Simulation summary

crystal; symmetry; functional; remark; result; expt.
BaCoFO4P; P212121; r2SCAN+U+rVV10; -; "maximum local magnetic moment 2.58 μ_B; saturation magnetisation μ_0M_s 0.00 T; ferromagnetic stabilization energy relative to the lowest competing magnetic order -5 meV per magnetic atom"; -
GdO8RbW2; C2/c; r2SCAN+U; the magnetic order is undecided; "maximum local magnetic moment 6.87 μ_B; saturation magnetisation μ_0M_s 0.00 T; ferromagnetic stabilization energy relative to the lowest competing magnetic order 0.0 meV per magnetic atom"; -
CuIrO6Sr2; I4/m; r2SCAN; the magnetic order is undecided; "maximum local magnetic moment 1.10 μ_B; saturation magnetisation μ_0M_s 0.00 T"; -
Cl3KMn; Pnma; r2SCAN+rVV10; -; "maximum local magnetic moment 4.38 μ_B; saturation magnetisation μ_0M_s 0.00 T; ferromagnetic stabilization energy relative to the lowest competing magnetic order -1 meV per magnetic atom"; ordered moment = 3.78 μB (orthorhombic, for Mn, 1.4 K)
Cs3F7Mn; P4/mbm; HSE06; the magnetic order is undecided; "maximum local magnetic moment 2.52 μ_B; saturation magnetisation μ_0M_s 0.15 T; ferromagnetic stabilization energy relative to the lowest competing magnetic order 0.0 meV per magnetic atom"; -
Co2In5Sc2Zr2; Pbam; r2SCAN; -; "maximum local magnetic moment 1.23 μ_B; saturation magnetisation μ_0M_s 0.00 T; abs(P(E_F)) 0.00 %; ferromagnetic stabilization energy relative to the lowest competing magnetic order -58 meV per magnetic atom"; -
SrZn; Pnma; r2SCAN+rVV10; the magnetic order is undecided; "maximum local magnetic moment 0.02 μ_B; saturation magnetisation μ_0M_s 0.02 T; abs(P(E_F)) 4 %"; -
Cu3Zr4; I4/mmm; r2SCAN; the magnetic order is undecided; "maximum local magnetic moment 0.40 μ_B; saturation magnetisation μ_0M_s 0.00 T; abs(P(E_F)) 0.00 %; ferromagnetic stabilization energy relative to the lowest competing magnetic order -3 meV per magnetic atom"; -
MgCrP2O7; C2; r2SCAN+U; the magnetic order is undecided; "maximum local magnetic moment 3.21 μ_B; saturation magnetisation μ_0M_s 0.00 T; ferromagnetic stabilization energy relative to the lowest competing magnetic order 0.0 meV per magnetic atom"; -
Cu2O4Y; C2/c; r2SCAN+U; -; "maximum local magnetic moment 0.64 μ_B; saturation magnetisation μ_0M_s 0.00 T; ferromagnetic stabilization energy relative to the lowest competing magnetic order -2 meV per magnetic atom"; -
Al5Fe6Ga; Cmmm; r2SCAN; -; "maximum local magnetic moment 2.49 μ_B; saturation magnetisation μ_0M_s 0.00 T; abs(P(E_F)) 0.00 %; ferromagnetic stabilization energy relative to the lowest competing magnetic order -121 meV per magnetic atom"; -
Ho3O6V; R-3; r2SCAN+U; "4f moments left out; the magnetic order is undecided"; "maximum local magnetic moment 1.59 μ_B; saturation magnetisation μ_0M_s 0.00 T; ferromagnetic stabilization energy relative to the lowest competing magnetic order 0.0 meV per magnetic atom"; -
Cu3Mg2Y3; P63/mcm; r2SCAN; the magnetic order is undecided; "maximum local magnetic moment 0.03 μ_B; saturation magnetisation μ_0M_s 0.02 T; abs(P(E_F)) 2 %"; -
Mo2NbO6; P42/mnm; r2SCAN; -; "maximum local magnetic moment 0.97 μ_B; saturation magnetisation μ_0M_s 0.00 T; ferromagnetic stabilization energy relative to the lowest competing magnetic order -43 meV per magnetic atom"; -
CClGd2; P63/mmc; r2SCAN; -; "maximum local magnetic moment 7.03 μ_B; saturation magnetisation μ_0M_s 2.11 T; abs(P(E_F)) 21 %; ferromagnetic stabilization energy relative to the lowest competing magnetic order 8 meV per magnetic atom"; -
AlNiO6Te; Pc; r2SCANh; the magnetic order is undecided; "maximum local magnetic moment 0.92 μ_B; saturation magnetisation μ_0M_s 0.00 T; ferromagnetic stabilization energy relative to the lowest competing magnetic order -1 meV per magnetic atom"; -
double perovskite Ca2InO6Os; -; r2SCAN; -; "maximum local magnetic moment 1.38 μ_B; saturation magnetisation μ_0M_s 0.00 T; ferromagnetic stabilization energy relative to the lowest competing magnetic order -16 meV per magnetic atom"; -
CaCuO2; P4/mmm; r2SCAN; -; "maximum local magnetic moment 0.47 μ_B; saturation magnetisation μ_0M_s 0.00 T; ferromagnetic stabilization energy relative to the lowest competing magnetic order -40 meV per magnetic atom"; ordered moment = 0.51 μB (for Cu)
KMn4Se8; R-3m; r2SCAN; the magnetic order is undecided; "maximum local magnetic moment 3.69 μ_B; saturation magnetisation μ_0M_s 0.41 T; abs(P(E_F)) 100 %; ferromagnetic stabilization energy relative to the lowest competing magnetic order 1 meV per magnetic atom"; -
CaSe8V4; F-43m; r2SCAN; -; "maximum local magnetic moment 1.64 μ_B; saturation magnetisation μ_0M_s 0.23 T; ferromagnetic stabilization energy relative to the lowest competing magnetic order 26 meV per magnetic atom"; -
CoLa4Sn; C2/m; r2SCAN; the magnetic order is undecided; "maximum local magnetic moment 0.06 μ_B; saturation magnetisation μ_0M_s 0.02 T; abs(P(E_F)) 4 %"; -
CrO3V; R3c; r2SCAN+U; the magnetic order is undecided; "maximum local magnetic moment 2.39 μ_B; saturation magnetisation μ_0M_s 0.00 T; ferromagnetic stabilization energy relative to the lowest competing magnetic order -29 meV per magnetic atom"; -
rock-salt CoO; Fm-3m; r2SCAN; -; "maximum local magnetic moment 2.51 μ_B; saturation magnetisation μ_0M_s 0.00 T"; ordered moment = 3.8 μB (NaCl type, for Co, extrapolated to 0 K)
TaTi2Tl; Fm-3m; r2SCAN; -; "maximum local magnetic moment 0.71 μ_B; saturation magnetisation μ_0M_s 0.00 T; abs(P(E_F)) 0.00 %; ferromagnetic stabilization energy relative to the lowest competing magnetic order -15 meV per magnetic atom"; -
Zr3Co2In3; P-62m; r2SCAN; -; "maximum local magnetic moment 1.32 μ_B; saturation magnetisation μ_0M_s 0.00 T; abs(P(E_F)) 0.00 %; ferromagnetic stabilization energy relative to the lowest competing magnetic order -96 meV per magnetic atom"; -
FeO3Rb3; C2/m; r2SCAN+U; -; "maximum local magnetic moment 3.66 μ_B; saturation magnetisation μ_0M_s 0.00 T; ferromagnetic stabilization energy relative to the lowest competing magnetic order -45 meV per magnetic atom"; -
Mn2ZnGa; P4/mmm; r2SCAN; -; "maximum local magnetic moment 3.65 μ_B; saturation magnetisation μ_0M_s 0.00 T; abs(P(E_F)) 0.00 %; ferromagnetic stabilization energy relative to the lowest competing magnetic order -55 meV per magnetic atom"; -
Fe4Ti5V; P4/mmm; r2SCAN; -; "maximum local magnetic moment 1.81 μ_B; saturation magnetisation μ_0M_s 0.00 T; abs(P(E_F)) 0.00 %; ferromagnetic stabilization energy relative to the lowest competing magnetic order -182 meV per magnetic atom"; -
O4RhSr2; I41/acd; r2SCAN; the magnetic order is undecided; "maximum local magnetic moment 0.52 μ_B; saturation magnetisation μ_0M_s 0.12 T; abs(P(E_F)) 100 %; ferromagnetic stabilization energy relative to the lowest competing magnetic order 1 meV per magnetic atom"; -
Mo2O6Sc; P21/c; r2SCAN; -; "maximum local magnetic moment 0.14 μ_B; saturation magnetisation μ_0M_s 0.06 T; abs(P(E_F)) 2 %"; -
CrGeNb; P-62m; r2SCAN+rVV10; -; "maximum local magnetic moment 2.62 μ_B; saturation magnetisation μ_0M_s 0.59 T; abs(P(E_F)) 66 %; ferromagnetic stabilization energy relative to the lowest competing magnetic order 30 meV per magnetic atom"; -
SeV; P63/mmc; r2SCAN; -; "maximum local magnetic moment 2.38 μ_B; saturation magnetisation μ_0M_s 0.00 T; ferromagnetic stabilization energy relative to the lowest competing magnetic order -240 meV per magnetic atom"; -